Calculated properties

r2SCAN gives the B_Mg defect in rock salt MgO (charge state -1) (remark: such values missed their lab check, which had only other elements) an initial-state Mg 2p BE shift vs. the perfect crystal (avg. of 4 atoms, 2.6 Å from defect center) of -0.07 eV, an initial-state Mg 2p BE shift vs. the perfect crystal (avg. of 4 atoms, 3.0 Å from defect center) of -0.41 eV, a Mg 2p binding energy shift relative to defect-free bulk in the initial-state approximation (single atom 4.3 Å from the defect centre) of -0.71 eV and a Mg 2p binding energy shift relative to defect-free bulk in the initial-state approximation (single atom 4.9 Å from the defect centre) of -0.76 eV.